| formula | system | theory | remark | result |
|---|---|---|---|---|
| amorphous Si₃N₄ slab bearing 4.3 NH₂ and 4.3 NH per square nanometer of surface | etch step (*N)SiF3 + HF(g) → *NH + SiF4(g) (HF breaking the last Si-N back bond; once the site has reacted with 2 HF), at the Si atom initially coordinated to three F at 1.57, 1.58 and 1.59 Å and one N at 1.68 Å, breaking the 1.68 Å bond, 1.16 nm² supercell | transition-state theory on rev-vdW-DF2//r²SCAN+rVV10 | r2SCAN+rVV10 missed its lab check on barriers; a higher saddle may lie on the way; its edge-sharing tetrahedra may be unusually reactive; one patch of a glass that a learned potential made; one site of one small amorphous model; the reference surface relaxed to a lower form; the surface is metastable, as it has a lower form | log10 of the reaction rate per free site in s⁻¹ from the gas phase at 1 Torr and 250 °C -6.8; log10 of the reaction rate per free site in s⁻¹ from the gas phase at 1 Torr and 600 °C -3.1; log₁₀[k(25 °C)/s⁻¹] for reaction from the adsorbed complex -17.1; log₁₀[k(250 °C)/s⁻¹] for reaction from the adsorbed complex -4.5; log₁₀[k(600 °C)/s⁻¹] for reaction from the adsorbed complex 2.3 |
| (111) surface of silicon with every outermost atom terminated by a single bromine atom | etch step (*Si)3SiBr + H2O(g) → (*Si)3Si(OH) + HBr(g) (H2O replacing Br), lateral cell size: 1.15 nm² | transition-state theory on HSE06-D3(BJ)//r²SCAN+rVV10 with a CCSD(T) cluster correction | r2SCAN+rVV10 missed its lab check on barriers; a higher saddle may lie on the way | log10 of the reaction rate per free site in s⁻¹ from the gas phase at 1 Torr and 25 °C -26.8; log10 of the reaction rate per free site in s⁻¹ from the gas phase at 1 Torr and 250 °C -14.7; log10 of the reaction rate per free site in s⁻¹ from the gas phase at 1 Torr and 600 °C -8.2; log₁₀[k(25 °C)/s⁻¹] for reaction from the adsorbed complex -20.5 |
| α-cristobalite SiO2(101) with 4.9 single silanols per nm² | reaction O-SiH2I* + N2O → O-SiHI(OH)* + N2 (oxidant's insertion; following O-H* + SiH2I2 → O-SiH2I* + HI; the grafted Si is bonded to one O of the surface), 1.63 nm² cell | transition-state theory on HSE06-D3(BJ)//r²SCAN+rVV10 | not checked against measurements | log10 of the reaction rate per free site (s⁻¹) from the gas phase at 1 Torr and 100 °C -19.9; log10 of the reaction rate per free site (s⁻¹) from the gas phase at 1 Torr and 200 °C -15.0; log10 of the reaction rate per free site (s⁻¹) from the gas phase at 1 Torr and 300 °C -11.7; log10 of the reaction rate per free site (s⁻¹) from the gas phase at 1 Torr and 400 °C -9.4; log10(k_f/s⁻¹) at 100 °C starting from the adsorbed pre-reaction complex -14.1; log10(k_f/s⁻¹) at 200 °C starting from the adsorbed pre-reaction complex -8.5 |
| bare zinc-blende ZnS(110) | etch step *Zn + *SH + HBr(g) → *Zn-Br + H2S(g) (HBr turning SH into H2S; once the site has reacted with 1 HBr), in-plane supercell area: 1.22 nm2 | transition-state theory on ωB97M-V//r²SCAN+rVV10 | not checked against measurements; a higher saddle may lie on the way; a lower path may exist; the barrier may be largely the molecule's release from another site; the saddle may be that of another motion | log10 of the reaction rate per free site (s⁻¹) from the gas at 1 Torr and 25 °C -2.8; log10 of the reaction rate per free site (s⁻¹) from the gas at 1 Torr and 250 °C -0.2; log10 of the reaction rate per free site (s⁻¹) from the gas at 1 Torr and 600 °C 1.2; log10 of the rate coefficient in s⁻¹ for crossing the activation barrier from the adsorbed state, 25 °C -0.1; log10 of the rate coefficient in s⁻¹ for crossing the activation barrier from the adsorbed state, 250 °C 5.8; log10 of the rate coefficient in s⁻¹ for crossing the activation barrier from the adsorbed state, 600 °C 8.9 |
| otherwise H-terminated diamond (110) surface | reaction H(g) + CH3* → CH4(g) (abstraction by a radical) at a surface C atom, neighbouring C site occupied by H, cell area 1.07 nm² | transition-state theory on r²SCAN+rVV10 | this method missed its lab check on barriers | log10 of the reaction rate per free site in s⁻¹ from the gas at 1 Torr and 700 °C 1.4; log10 of the reaction rate per free site in s⁻¹ from the gas at 1 Torr and 900 °C 2.1; log10 of the reaction rate per free site in s⁻¹ from the gas at 1 Torr and 1100 °C 2.6 |
| (000-1)-oriented 4H-SiC in which every outermost carbon atom carries one hydrogen atom | etch step (*Si)3CH + H(g) → (*Si)2CH2 + *Si• (H• breaking the C-Si back bond, from the C side), lateral cell size: 0.98 nm² | transition-state theory on RPBE//r²SCAN+rVV10 | r2SCAN+rVV10 missed its lab check on barriers; a lower path may exist; on the hexagonally stacked one of this polytype's two terraces; semilocal DFT tends to lower or remove radicals' barriers | log10 of the reaction rate per free site in s⁻¹ from the gas phase at 1 Torr and 25 °C -13.4; log10 of the reaction rate per free site in s⁻¹ from the gas phase at 1 Torr and 250 °C -5.4; log10 of the reaction rate per free site in s⁻¹ from the gas phase at 1 Torr and 600 °C -1.2 |
| hydroxylated rutile SnO2(110), with 4.7 terminal OH and 4.7 bridging OH per nm² | reaction OH* + H2O2 → OOH* + H2O (surface group's replacement), 1.29 nm² cell | transition-state theory on HSE06-D3(BJ)//r²SCAN+rVV10 | not checked against measurements; a lower path may exist; sensitive to the slab's thickness | log10 of the reaction rate per free site in s⁻¹ from the gas at 1 Torr and 100 °C -7.2; log10 of the reaction rate per free site in s⁻¹ from the gas at 1 Torr and 200 °C -5.5; log10 of the reaction rate per free site in s⁻¹ from the gas at 1 Torr and 300 °C -4.3; log10 of the reaction rate per free site in s⁻¹ from the gas at 1 Torr and 400 °C -3.5; lg(k/s⁻¹), adsorbed state → TS, at 100 °C -3.4; lg(k/s⁻¹), adsorbed state → TS, at 200 °C -0.1 |
| a-Al₂O₃ with 7.2 F/nm² | ligand transfer F* + GeCl4 → Cl* + GeFCl3, which hands Cl to a top Al atom (originally bonded to 2 O and 2 F), in-plane supercell area: 1.11 nm2 | transition-state theory on r²SCAN+rVV10 | this method missed its lab check on barriers; a lower path may exist; one patch of a glass that a learned potential made; the surface is metastable, as it has a lower form | log10 of the reaction rate per free site (s⁻¹) from the gas at 1 Torr and 150 °C -2.9; log10 of the reaction rate per free site (s⁻¹) from the gas at 1 Torr and 250 °C -2.2; log10 of the reaction rate per free site (s⁻¹) from the gas at 1 Torr and 350 °C -1.7; log10 of the rate coefficient in s⁻¹ for crossing the activation barrier from the adsorbed state, 150 °C 1.9; log10 of the rate coefficient in s⁻¹ for crossing the activation barrier from the adsorbed state, 250 °C 3.7; log10 of the rate coefficient in s⁻¹ for crossing the activation barrier from the adsorbed state, 350 °C 5.0 |
| O-precovered W(110) (0.5 ML, 3-fold hollows, 2×1 overlayer) | reaction InMe3 → InMe2* + Me* (dissociative adsorption), 1.13 nm² simulation cell | transition-state theory on rev-vdW-DF2//r²SCAN+rVV10 | r2SCAN+rVV10 missed its lab check on barriers; a barrierless path may exist | log10 of the reaction rate per free site in s⁻¹ from the gas at 1 Torr and 400 °C 4.3 |
| adsorbate-free, SrO-terminated (001) slab of tetragonal SrTiO₃ | etch step SF6(g) → 2 F (each on 2 Sr) + SF4 (on 1 Sr), where the SF4 is held only through its F, with no bond from its S to the surface (SF6 breaking its S-F bond), in-plane supercell area: 1.21 nm2 | transition-state theory on r²SCAN+rVV10 | not checked against measurements; a spin crossing wasn't calculated | log10 of the reaction rate per free site (s⁻¹) from the gas at 1 Torr and 25 °C -0.1; log10 of the reaction rate per free site (s⁻¹) from the gas at 1 Torr and 250 °C 1.7; log10 of the reaction rate per free site (s⁻¹) from the gas at 1 Torr and 600 °C 3.0; log10 of the rate coefficient in s⁻¹ for crossing the activation barrier from the adsorbed state, 25 °C 6.2; log10 of the rate coefficient in s⁻¹ for crossing the activation barrier from the adsorbed state, 250 °C 9.5; log10 of the rate coefficient in s⁻¹ for crossing the activation barrier from the adsorbed state, 600 °C 11.4 |
| (111) surface of germanium with every outermost atom terminated by a single hydrogen atom | etch step (*Ge)GeH2F + HCl(g) → *GeH + GeH2ClF(g) (HCl breaking the last Ge-Ge back bond), lateral cell size: 1.25 nm² | transition-state theory on HSE06-D3(BJ)//r²SCAN+rVV10 with a CCSD(T) cluster correction | r2SCAN+rVV10 missed its lab check on barriers | log10 of the reaction rate per free site in s⁻¹ from the gas phase at 1 Torr and 25 °C -21.8; log10 of the reaction rate per free site in s⁻¹ from the gas phase at 1 Torr and 250 °C -11.3; log10 of the reaction rate per free site in s⁻¹ from the gas phase at 1 Torr and 600 °C -5.6; log₁₀[k(25 °C)/s⁻¹] for reaction from the adsorbed complex -17.0; log₁₀[k(250 °C)/s⁻¹] for reaction from the adsorbed complex -4.6; log₁₀[k(600 °C)/s⁻¹] for reaction from the adsorbed complex 2.0 |
| H-covered InN(000-1) | reaction InCH3(g) + H* → InH(CH3)* (insertion in a surface bond) at a surface N atom, H on three top atoms in four, 1.30 nm² cell | transition-state theory on HSE06-D3(BJ)//r²SCAN+rVV10 | not checked against measurements | log10 of the reaction rate per free site in s⁻¹ from the gas at 1 Torr and 400 °C 0.8; log10 of the reaction rate per free site in s⁻¹ from the gas at 1 Torr and 550 °C 1.2; log10 of the reaction rate per free site in s⁻¹ from the gas at 1 Torr and 700 °C 1.4; lg(k/s⁻¹), adsorbed state → TS, at 400 °C 0.9; lg(k/s⁻¹), adsorbed state → TS, at 550 °C 3.2; lg(k/s⁻¹), adsorbed state → TS, at 700 °C 4.7 |